Si3C2Ge [Cm, #8], (010) surface, film 6.2 angstroms in thickness by r2SCAN => surface energy σ 1.48 J/m2
ZrScMg [P4/nmm, #129] by HISS => calculated VBM–CBM gap 0.00 eV
Pd3Co4 [Immm, #71], (100) surface, film 3.9 angstroms in thickness by PBEsol => mean NN distance 2.425 Å, separation of the film's two opposite outermost atomic planes 2.709 Å, shortest interatomic distance 2.243 Å
WMo3Ru4 [P-6m2], (11-20) surface, 5.5 Å film by PBEsol => surface energy σ 3.07 J/m2
Al4PbV7C4 [P-6m2, #187], middle pair by r2SCAN => density of states N(E) averaged over approximately EF ± 0.4 eV 0.587 states/eV per atom
CuPtFe [Imm2, #44] by PET-OMat-S (machine-learned potential) => formation energy from the elements -0.14 eV/atom
SnCa2Te3 [P-3m1, #164], (10-10) surface, film 11.6 angstroms in thickness by HISS (remark: doubtful: it includes the strain energy of another functional's geometry) => surface energy σ 0.65 J/m2
Rb2IBrF2 [Cmcm, #63] by SevenNet-l3i5 (machine-learned potential) => transverse wave speed cT in a polycrystalline solid 1.246 km s⁻¹, elastic Debye temperature θD 134.8 K
TaRh [P2/m], (001) surface, 18.1 Å film by TM => density of states N(E) averaged over approximately EF ± 0.2 eV 0.907 states/eV per atom
NbHf2ScO8 [I-4, #82], neutral Sc-on-Hf antisite defect (8-fold site), 24-atom simulation cell by r2SCAN => total spin moment per cell 1 Bohr magnetons, max. atomic spin moment ms 0.102 Bohr magnetons
In6Ag2Au5Sb2 [P1, #1], Pb replacing In (site 4 of 6), 1-in-12 replacement by v2-sregTM => density of states N(E) averaged over approximately EF ± 0.4 eV 0.330 states/eV per atom
zinc cobaltite [I41/amd, #141], Ir replacing Co, 1-in-8 replacement by PBEsol => a-axis lattice constant 5.741 Å, length of lattice vector c 8.117 Å, mean distance between the dopant and its 6 nearest neighbours 2.026 Å, ΔV/V (per-atom volumes) 2.800 %
La3ScO6 [Cmc21], N substituting for O (site 1 of 4), 1 in 24 by r2SCAN => total spin moment per cell 1 Bohr magnetons, max. atomic spin moment ms 0.698 Bohr magnetons
Rh5Ru3 [Pmm2, #25] by MACE-MPA-0 (machine-learned potential) => formation energy from the elements 0.02 eV/atom
Ba2BiTaO6 [R-3], Y substituting for Ta, 1 in 4 by r2SCAN => a-axis lattice constant 6.101 Å, length of lattice vector c 14.79 Å, mean distance between the dopant and its 6 nearest neighbours 2.203 Å, ΔV/V (per-atom volumes) 0.748 %
In4Al3P6Sb [P1], Se substituting for P (site 1 of 6), 1 in 12 by r2SCAN => a-axis lattice constant 4.153 Å, b-axis lattice constant 7.075 Å, length of lattice vector c 12.42 Å, mean distance between the dopant and its 4 nearest neighbours 2.627 Å, ΔV/V (per-atom volumes) 1.558 %